Formula, Space group, Case, Functional, Remark, Result
amorphous In-Ga-Zn oxide (In:Ga:Zn = 1:3:2), -, "O atom (bonded to 4 Zn at 1.91 to 2.01 Å), defect-free, quenched sample 5", HSE06 on r2SCAN geometries, such values missed their lab check; a learned potential made the glass, quadrupole coupling C_Q of ¹⁷O 1.98 MHz
amorphous SiO2 surface bearing 4.1 OH groups per nm², -, "H2O adsorbed on a full inhibitor layer of pivalic acid (bound by tBuCOOH + OH* → C5H9O2* + H2O; 2.8 per nm²), lateral cell area 1.45 nm², under 10 Pa of gas", transition-state theory on optB88-vdW//r2SCAN+rVV10, r2SCAN+rVV10 missed its lab check on layers' densities and losses; one patch of a glass that a learned potential made; the slab has a lower form, "log10 of the equilibrium fractional coverage by the intact molecule, ignoring reactions (250 °C) -5.6"
initially clean m-HfO2(-111) after O → 2 F exchange at 6.9 O sites per nm², -, 1.31 nm² surface cell, r2SCAN+rVV10, -, mean Bader charge before the modification (surface Hf bonded to 2 F of the added atoms) 2.69 e; mean Bader charge after the modification (surface Hf bonded to 2 F of the added atoms) 2.76 e; mean length of the intact back bonds to O before the modification (surface Hf bonded to 2 F of the added atoms) 2.139 Å; mean length of the intact back bonds to O after the modification (surface Hf bonded to 2 F of the added atoms) 2.129 Å
dissociation of adsorbed RuOF into adsorbed RuO and F on B-precovered Ru(0001) (23.6 B atoms per nm²), -, surface cell area 1.02 nm², harmonic transition-state theory on r2SCAN+rVV10//rev-vdW-DF2, "the same calculation in rev-vdW-DF2 missed its lab check on clean surfaces' barriers; a pose with a barely broken bond is lower; an adsorbed state may be short-lived; the layer has a lower arrangement that the search missed; the surface itself rearranges; the search may have missed a lower arrangement of the layer; only an estimate, as no saddle converged", log10 of the forward rate constant in s⁻¹ (200 °C) 11.4; log10 of the forward rate constant in s⁻¹ (300 °C) 11.6; log10 of the forward rate constant in s⁻¹ (400 °C) 11.8
tetragonal Ca5Pt3, No. 140, cell and coordinates from the r²SCAN meta-GGA, PBEsol + Boltzmann transport with a constant mean free path, not checked against measurements, "transverse orbital magnetoresistance Δρ/ρ (averaged over three axes, with field times mean free path at 100 T nm) 2.9 %; transverse orbital magnetoresistance Δρ/ρ (averaged over three axes, with field times mean free path at 1000 T nm) 85 %; longitudinal orbital magnetoresistance Δρ/ρ (averaged over three axes, with field times mean free path at 100 T nm) 1.2 %; longitudinal orbital magnetoresistance Δρ/ρ (averaged over three axes, with field times mean free path at 1000 T nm) 26 %"
trigonal CaAl2Si2, No. 164, cell and coordinates from the r²SCAN meta-GGA, HSE06 + Boltzmann transport with a constant mean free path, "the same calculation in r2SCAN missed its lab check; its Fermi surface is small, so slight doping could change this greatly; a component's sign depends on the scattering that is assumed; may not be converged; so anisotropic that a polycrystal's value can lie far from the mean", ordinary weak-field Hall coefficient at 295 K (negative if electron-like) (field along a) -52.3 ×10⁻¹⁰ m³/C; ordinary weak-field Hall coefficient at 295 K (negative if electron-like) (field along c) -71.7 ×10⁻¹⁰ m³/C; ordinary weak-field Hall coefficient at 295 K (negative if electron-like) (averaged over directions) -58.8 ×10⁻¹⁰ m³/C
amorphous In-Zn oxide (In:Zn = 1:3), -, "Zn atom (bonded to 4 O; 3.63 Å from the defect) at an O vacancy holding two H (charge +2; as one H on metal and a hydroxyl; the missing O was bonded to 1 In and 3 Zn; nearest metals Zn at 2.0 Å, Zn at 2.3 Å, Zn at 2.4 Å, In at 2.4 Å and Zn at 3.2 Å)", r²SCAN, such values missed their lab check; a learned potential made the glass, quadrupole coupling C_Q of ⁶⁷Zn -17.4 MHz; field-gradient asymmetry η 0.87
wurtzite Al0.67Sc0.33N with Ti on 4.17% of the cation sites and C on 4.17% of the anion sites, -, "fully relaxed Al30Sc16Ti2C2N46 supercell, one special quasi-random structure", DFT-LDA, the same calculation in r2SCAN+rVV10 missed its lab check, electromechanical coupling kt² 28.9 %
amorphous gallium-zinc oxide (1:1 Ga:Zn), -, "Ga atom (with a share of the trapped electrons; neighbours O at 1.82, 1.90 and 1.90 Å; nearest metal Ga at 2.36 Å; 1.72 Å from the defect) at an O vacancy (charge 0; the missing O was bonded to 3 Ga; nearest metals Ga at 1.5 Å, Ga at 1.7 Å, Ga at 2.7 Å, Zn at 3.1 Å and Zn at 3.2 Å)", LAK on r2SCAN geometries, such values missed their lab check; a learned potential made the glass, quadrupole coupling C_Q of ⁷¹Ga -19.6 MHz; field-gradient asymmetry η 0.03
the reaction SiH2I2* → SiH2I* + I* on Si-terminated NiSi2(111), -, -, rev-vdW-DF2, -, I-Si distance in the transition state (breaking bond) 2.54 Å; magnitude of the transition state's imaginary frequency (rigid slab) 100 cm-1; net Bader charge on the adsorbate in the transition state -0.12 e; zero-point correction to the forward barrier -0.03 eV
the reaction SiH3F* → SiH2F* + H* on Ru/Si-terminated CsCl-type RuSi(110), -, -, RPBE//rev-vdW-DF2, it probably has a faster way to split, activation barrier from the adsorbed reactant 0.42 eV; energy of the transition state relative to the gas-phase reactant -0.61 eV
gas-phase reaction SnH2(NMe2)2 → SnH2(NMe2) + NMe2, -, -, a collision-limit estimate on ωB97M-V//PBE0-D3(BJ), not checked against measurements, log10 of an upper bound on the high-pressure rate constant in s⁻¹ (200 °C) -6.7; log10 of an upper bound on the high-pressure rate constant in s⁻¹ (300 °C) -2.1; log10 of an upper bound on the high-pressure rate constant in s⁻¹ (400 °C) 1.2
otherwise H-covered 4H-SiC(0001), -, "reaction H(g) + CH3* → CH4(g) (abstraction by a radical) at a surface Si atom, a neighbouring Si bears H, 0.98 nm² cell", HSE06-D3(BJ)//r2SCAN+rVV10 with a ωB97M-V cluster correction, not checked against measurements, "adsorption energy before reaction (negative if bound) 0.01 eV; reaction energy (from the separated reactants to the separated products) -0.63 eV; reaction energy (from the separated reactants to the adsorbed products, before desorption) -0.75 eV; desorption energy of the gaseous product 0.12 eV"
gaseous Ru(Me-amd)2(CO)2, -, "name: dicarbonylbis(N,N'-dimethylacetamidinato)ruthenium", r2SCAN-D4//ωB97X-D3(BJ), not checked against measurements, vertical ionization energy 6.69 eV; adiabatic ionization energy 6.55 eV; adiabatic electron affinity 0.35 eV; anion vertical detachment energy 1.95 eV
InGaZnO4, P2/m, "Si on Ga's site next to a vacancy of O, with its cations ordered, on the O site with 1 Ga + 3 In neighbours at a mean 2.15 Å, net spin 1 μB at charge +2 and 0 μB at charge +1, in a metastable form at charge +1", HISS, one charge is never the lowest (negative U); the pair isn't bound at some charges, mass-weighted displacement ΔQ between the charge states (+2/+1) 3.99 amu^½ Å; largest displacement of an atom between the charge states (+2/+1) 0.22 Å
"Mo (110), bare", -, "reaction Mo(NtBu)2(NMe2)2 → Mo(NtBu)(NMe2)2* + NtBu* (Mo(NtBu)2(NMe2)2 = bis(tert-butylimido)bis(dimethylamido)molybdenum) at a full inhibitor layer of 3-hexyne (bound by hexyne → C6H9* + ½ H2; 3.3 per nm²), lateral cell area 1.54 nm², under 10 Pa of gas", transition-state theory on r2SCAN+rVV10, "not checked against measurements; from a constrained structure, not a true saddle; its electronic state is in doubt; with estimated vibrations", log10 of the prefactor of the reaction from the adsorbed state in s⁻¹ (250 °C) 9.5; log10 of the rate constant of the reaction from the adsorbed state in s⁻¹ (250 °C) -48.9